| Crystal | Space group | Case | Method | Remark | Result |
|---|---|---|---|---|---|
| 4H-SiC | P6₃mc | Hg_Si center, 4H polytype, charge -2, on the Si site with 4 C at 1.89 to 1.90 Å, atom: Si with 4 C at 1.81 to 1.91 Å, 3.1 Å from the defect | HSE06 ΔSCF on r2SCAN geometries | such values missed their lab check; the frozen core may make Si's shifts 10 to 20% too large | Si 2p BE shift referenced to the same crystallographic site in the pristine host -1.00 eV; Si 2p BE shift referenced to the mean over Si sites in the pristine host -0.98 eV |
| CH₃NC(CH₂)N on the (101) face of Al/Cu-terminated θ-CuAl₂ | - | - | rev-vdW-DF2 | this method missed its lab check | formation energy w.r.t. CH₄(g) + NH₃(g) + H₂(g) 2.64 eV |
| OH–Si(111) with one OH on every atop site | - | band of the O-H stretch of hydrogen-bonded OH bonded to Si (one mode per cell) at the reacting site after the step O-H* + HfCl4 → O-HfCl3* + HCl, slab model with a cell area of 1.2 nm² | rev-vdW-DF2 | an idealized termination; the product may have lower forms | harmonic vibrational wavenumber ν̃ 3401 1/cm |
| Ru(cymene)(chd) + OH → Ru(cyclo[C(CH(CH₂)(CH₃))CHCHC(CH₃)CHCH])(chd) + H₂O (gas-phase abstraction) | - | chd: 1,3-cyclohexadiene, cymene: p-cymene | ωB97X-D3(BJ) | - | Hirshfeld atomic charge of ruthenium in product 1 0.32 e; length of the newly formed O–H bond in the second product 0.96 Å; O–H Mayer bond order in the second product (new bond) 1.00; Hirshfeld charge on O in the second product -0.33 e |
| bare cubic TaN(100), distorted | - | Hf atom (bonded to 4 N, and to N of the surface) of intact adsorbed Hf(NMe2)4, coverage 0.65 per nm² | r2SCAN ΔSCF on r2SCAN+rVV10 geometries | its lab check passed, but had no case like this; the thin slab distorts; the surface is metastable, as it has a lower form; the slab is probably too thin, so it may be 0.4 eV off; its calibration, in a metal, may not carry over; less sure for a transition metal in a compound | Hf 4f7/2 core-level binding energy relative to EF (calibrated against one experimental peak) 15.93 eV |
| β-Ga₂O₃ | - | Cd_Ga center, Ga site with O coordination number 6 and average bond distance 2.00 Å, supercell moment 1 μB for charge 0, 0 μB for charge -1 | HISS | this method missed its lab check | E(−/0) - E_VBM 1.43 eV; E_CBM - E(−/0) 3.96 eV |
| TiSi₂(131) surface step CH₃NC(ad) → CH₂NC(ad) + H(ad) (Strukturbericht C54, Si/Ti-terminated, cell edges a < b < c) | - | - | harmonic transition-state theory on optB88-vdW//rev-vdW-DF2 | the same calculation in rev-vdW-DF2 missed its lab check on barriers | log10(kf/s⁻¹) at 200 °C 4.1; log10(kf/s⁻¹) at 300 °C 5.5; log10(kf/s⁻¹) at 400 °C 6.5; log10 of the reverse rate constant in s⁻¹ at 300 °C, per site at unit coverages 9.1 |
| a shorted capacitor of polar (Pca21) Hf0.5Zr0.5O2 (111) between Rh(111) electrodes | - | 6 cation planes thick, ordered alloy, fcc Rh strained to fit the film, abrupt single-domain model, polarization counted from cubic fluorite, with 1/2 H added for each outermost cation at its top interface, polarized away from the top interface | r2SCAN+rVV10 | not checked against measurements | n-type Schottky barrier shift at the top interface with respect to the stoichiometric case 0.11 eV |
| gallium nitride GaN | - | Feᵢ center, μ_tot(q = +3) = 5 μB, μ_tot(q = +2) = 4 μB | DD-r2SCAN | such barriers missed their lab check, and real ones can be far lower | classical hole capture barrier at charge +2 from the configuration coordinate diagram 0.01 eV; Marcus hole-capture barrier, q = +2 0.00 eV |
| dissociation of adsorbed SiH₃N(CH₃)₂ into adsorbed SiH₂N(CH₃)₂ and H on CO-precovered Ni/Si-terminated NiSi(111) (8.6 CO/nm²) | - | periodic surface cell of 1.16 square nanometres | RPBE//rev-vdW-DF2 | the barrier may be too high, as the path starts above the reactants' lowest state; the surface itself rearranges; the layer rearranges into a higher form than its reference, and a lower one may exist; it binds differently on the clean surface; the clean surface's value is doubtful | ΔETS relative to the clean surface (gas-phase reference for both) 1.54 eV |
| monoclinic HfO2 | P21/c | Al on Hf's site next to Ta on Hf's site, in its lowest form at each charge | HSE06 | the supercell may bias an open shell's anisotropy; not checked against measurements | lowest eigenvalue of the elastic dipole tensor in charge state -1, with the Fermi level at the VBM (positive for lattice expansion) -21.0 eV; P2 (principal elastic dipole components ordered P1 ≤ P2 ≤ P3, positive = expansive), q = -1, EF = E_VBM -6.0 eV; largest elastic dipole eigenvalue at charge -1, Fermi energy at the valence-band maximum (positive if the lattice expands) -3.3 eV |
| indium aluminum phosphide InAl₃P₄ | P4̄3m | Co_In center, chemically ordered alloy | r2SCAN | this charge state isn't settled | nearest-neighbour Co–P distance, charge state 0 2.29 Å; displacement of Co from the lattice site in charge state 0 0.01 Å |
| the reaction AlI3* + NiCl2* → AlClI3* + NiCl* on Al-terminated Ni2Al3(10-11) | - | - | harmonic transition-state theory on r2SCAN+rVV10//rev-vdW-DF2 | the same calculation in rev-vdW-DF2 missed its lab check on barriers; further bonds break past the saddle | log10 of the forward reaction rate per site in s⁻¹ at unit coverages and 200 °C -1.2; log10 of the forward reaction rate per site in s⁻¹ at unit coverages and 300 °C 1.2; log10 of the forward reaction rate per site in s⁻¹ at unit coverages and 400 °C 2.9 |
| adsorbate-free Mo(110) | - | surface Mo atom (bonded to 10 Mo, and to 2 C of the adsorbate; level with the adsorbate-free surface's top heavy atom; one of 3 alike) beside intact adsorbed Ru(acac)3, surface coverage 0.65 nm⁻² | r2SCAN+rVV10 | partly dissociated, with a bond stretched by over 18%; at best metastable, as a reacted form is lower | lower end of the Mo–Mo bond-length range 2.67 Å; maximum Mo–Mo bond length 3.17 Å; closest Mo–C contact distance to the adsorbate 2.36 Å; longest Mo–C(ads) bond length 2.41 Å |
| HCOO adsorbed on the MeCp-precovered Ru(0001) surface (1.9 MeCp/nm²) | - | periodic surface cell of 1.59 square nanometres | r2SCAN+rVV10//rev-vdW-DF2 | the same calculation in rev-vdW-DF2 missed its lab check on clean surfaces; the clean surface's cell may differ in width | adsorption energy penalty vs. the clean surface (positive = weaker binding) -0.26 eV |
| amorphous In-Ga-Zn oxide (In:Ga:Zn = 1:4:1) | - | Ga atom (bonded to 4 O; 3.41 Å from the defect) at interstitial H (charge +1; as a hydroxyl; nearest metals Ga at 2.3 Å, Ga at 2.6 Å, In at 2.7 Å, Zn at 3.0 Å and Ga at 3.2 Å) | LAK on r2SCAN geometries | such values missed their lab check; a learned potential made the glass | ⁷¹Ga quadrupole coupling C_Q (eQV_zz/h) -14.8 MHz |
| Ge₄SeS₃ | P1̄ | Sc_Ge center, alloy with ordered site occupancy, 2i crystallographic site with 3 adjacent sulfur atoms, 2.44 Å away on average | HSE06 | this method missed its lab check on levels | ZPL for capture of a valence-band hole (initial charge state 0) 1.27 eV; reorganisation energy λ for hole capture by a centre of charge 0 0.17 eV; average phonon energy for hole capture in charge state 0 33 meV; classical barrier for nonradiative hole capture in charge state 0 1.74 eV; photoluminescence peak energy for radiative recombination of a valence-band hole with the defect in charge state 0 1.09 eV; full width at half maximum of the emission band at 300 K for hole capture at charge 0 0.24 eV |
| gaseous Ir(MeCp)(chd) | - | name: (1,3-cyclohexadiene)(methylcyclopentadienyl)iridium | G0W0@ωB97X-D3(BJ)//ωB97X-D3(BJ) | not checked against measurements | electron binding energy of occupied level 25, numbered downward from the highest with degenerate levels taken together 27.2 eV |
| tungsten nitride WN | Pm3̄m | Cd_W center | r2SCAN | - | partial charge on cadmium from Bader analysis 0.85 e; μ(Cd) 0 μ_B; trace of the relaxation volume tensor 4.6 Å³; minimum Cd-N distance 2.18 Å |
| gas-phase reaction Hf(CH3)2Cp2 + Si(OH)3(Si(OH)3) → Hf(Si(OH)3)(CH3)Cp2 + Si(OH)3(CH3) | - | second reactant: a molecular model of an oxygen vacancy, which is an Si-Si bond; surface modeled: silica | ωB97M-V//ωB97X-D3(BJ) | another of the model's groups binds in the highest saddle, which may lie too low | Eckart tunneling coefficient of the highest-lying transition state at 100 °C 1; Eckart tunneling coefficient of the highest-lying transition state at 200 °C 1; Eckart tunneling coefficient of the highest-lying transition state at 300 °C 1; Eckart tunneling coefficient of the highest-lying transition state at 400 °C 1 |
| Q³ α-cristobalite SiO₂(101) surface (4.9 SiOH nm⁻²) | - | band of the Si-O stretch of O bonded to Hf and Si (mixed with the Hf-O stretch of O bonded to Hf and Si; one mode per cell) at the reacting site after the step O-HfBr3* + H → O-HfBr2* + HBr (earlier: HfBr4 binds at O-H and loses Br as HBr), slab model with a cell area of 1.6 nm² | PBEsol | such values missed their lab check in r2SCAN+rVV10; the product may have lower forms | harmonic vibrational wavenumber ν̃ 1010 1/cm |
| BN | F-43m | B on N's site, charge -1, spin 1/2, about C3v symmetry, nucleus: N with 4 B at 1.56 Å, 5.18 Å from the atom with the most spin, mean of 3 alike | HSE06 | - | smallest-magnitude principal value of the ¹⁴N hyperfine tensor 0.80 MHz; intermediate-magnitude principal value of the ¹⁴N hyperfine tensor 0.83 MHz; principal ¹⁴N hyperfine coupling constant of largest magnitude 1.66 MHz; core polarisation term of the ¹⁴N isotropic HFCC -0.21 MHz |
| Al vacancy in the near-interface region of SiO₂ on polar-face Al₀.₂₅Ga₀.₇₅N | - | 3.1 Å into the Al0.25Ga0.75N from interface 1, the metal face, (0001), of Al0.25Ga0.75N against SiO2, at a site bonded to 4 N, Fermi level at the VBM of Al0.25Ga0.75N, against fcc Al | HISS | one site in one model; the defect moves or rebonds away from this site; not converged with the cell's size; an unsure charge correction; a hybrid's energy for a metal is a doubtful reference; not checked against measurements | formation energy, charge state +4 5.32 eV |
| sinoite (Si₂N₂O) | - | nearest-neighbor Al_Si–B_Si pair, charge -1, spin 1/2, about C1 symmetry, nucleus: O with 2 Si at 1.62 to 1.63 Å, 2.72 Å from the atom with the most spin | DD-PBE0 on HSE06 geometries | - | isotropic ¹⁷O hyperfine constant A_iso -2.34 MHz; anisotropic ¹⁷O hyperfine coupling constant b (A∥ = a + 2b) -3.38 MHz; ¹⁷O nuclear quadrupole coupling e²Qq/h -5.57 MHz; Voronoi atomic spin population ρ 0.017 electrons |